DFT results

According to PBEsol, the (110) surface of Au1 Rh1 Zr1 (I4mm) (12.1 Å film) has a density of states N(E) averaged over approximately EF ± 0.2 eV of 0.647 states/eV per atom. At the HSE12s level, a (11-20) film of YHfP2 (about 8 Å thick (on the ordered crystal's own axes)) shows a density of states N(E) averaged over approximately EF ± 0.2 eV of 0.337 states/eV per atom. At the r2SCAN+rVV10 level, C3 Mo2 W4 (Cm) shows a density of states N(E) averaged over approximately EF ± 0.2 eV of 0.572 states/eV per atom. At the N12 level, the (10-10) surface of Au1 Ga3 Ge2 La3 (P-62m) (12.6 Å film) shows a density of states N(E) averaged over approximately EF ± 0.2 eV of 0.477 states/eV per atom. According to HSE06, the (110) surface of Pd2NiAu (P4/mmm) (3.9 Å film) (remark: doubtful: the cells may be in different spin or electronic states, so their differences needn't come from the stated change) has a density of states N(E) averaged over approximately EF ± 0.2 eV of 0.282 states/eV per atom and a spin polarization P close to the Fermi level of 5.46 %. According to rVV10, the (100) surface of Mo4 Ta1 Ti2 W2 (C2/m) (12.7 Å film) has a density of states N(E) averaged over approximately EF ± 0.2 eV of 0.906 states/eV per atom. According to HSE06, Ba1 Ge2 Ni1 (R-3m) has a density of states N(E) averaged over approximately EF ± 0.2 eV of 0.327 states/eV per atom and an average vF of 6.566 10⁵ m/s. According to r2SCAN+D3(BJ)-ATM, the (110) surface of Ag1 In1 La4 (P4/mmm) (5.5 Å film) has a density of states N(E) averaged over approximately EF ± 0.2 eV of 1.025 states/eV per atom. According to PBEsol, the (100) surface of LaTi2Ga4 (I4/mmm) (10.3 Å film) has a density of states N(E) averaged over approximately EF ± 0.2 eV of 1.085 states/eV per atom. At the HSE06 level, the (010) surface of Ru3CuAl8 (Immm) (4.2 Å film) shows a density of states N(E) averaged over approximately EF ± 0.2 eV of 0.126 states/eV per atom. According to HSE06, Co5Pt4 (I4/mmm) (remark: doubtful: the cells may be in different spin or electronic states, so their differences needn't come from the stated change) has a density of states N(E) averaged over approximately EF ± 0.2 eV of 0.244 states/eV per atom and a spin polarization P close to the Fermi level of -22.59 %. At the PBEsol level, the (11-20) surface of Cu1 Hf1 Zn1 (P-6m2) (10.7 Å film) shows a density of states N(E) averaged over approximately EF ± 0.2 eV of 0.801 states/eV per atom. According to PBEsol, the (100) surface of Ba1 Co1 Si2 (Pmmn) (3.9 Å film) has a density of states N(E) averaged over approximately EF ± 0.2 eV of 0.814 states/eV per atom. According to HISS, the (10-10) surface of Ge1 Ni4 Si1 Sr2 (P-3m1) (7.0 Å film) has a density of states N(E) averaged over approximately EF ± 0.2 eV of 0.387 states/eV per atom. According to HSE06, the (110) surface of Mo1 V1 (P4/nmm) (10.8 Å film) has a density of states N(E) averaged over approximately EF ± 0.2 eV of 0.652 states/eV per atom. According to r2SCAN+SOC, the (010) surface of Au1 Bi1 (Fddd) (9.1 Å film) (remark: doubtful) has a density of states N(E) averaged over approximately EF ± 0.2 eV of 0.515 states/eV per atom.